Calculations on SnTa2O6 [C2/c] with r2SCAN with the gap of HSE06, with independent particles yield a highest principal refractive index at 532 nm of 2.56.

With r2SCAN, from the Fermi surface, we obtain for the Ca-Y-Ni-Bi compound CaY₄Ni₂Bi [#140] a mean plasma frequency of 1.92 eV.

Calculations on Ho₈Bi₃O₈Te [#123] with r²SCAN yield a width of the clear window above the lowest plasmon of 0.72 eV, a width of the hyperbolic range of photon energy of 1.70 eV, a chroma C* of 41, a lightness L* of 45, a redness a* of 40 and a yellowness b* of -8.

With r²SCAN, we obtain for Cu₇S₃Cl₄ [#119] a width of the clear window above the lowest plasmon of 0.19 eV, a width of the hyperbolic range of photon energy of 0.31 eV, a chroma C* of 28, a lightness L* of 42, a redness a* of -23 and a yellowness b* of 16.

With r²SCAN, we obtain for Ti₃C₂Se [#194] a density of 5.56 g/cm³, an energy above competing phases of 7 meV/atom, a cohesive energy of 6.43 eV/atom and a states at Fermi level of 0.21 per eV per atom.

Calculations on a (101)-oriented surface of Mg-Hg compound Mg₂Hg [#129] with r²SCAN yield a surface energy of 0.7 J/m².

With r2SCAN+rVV10, we obtain for Pd₃P₄S₂ [#61] a net moment of 0.0 μB per atom.

Calculations on the Sr-Rh-Cd compound Sr₂RhCd [#225] with r²SCAN yield a volume of 27 Å³ per atom.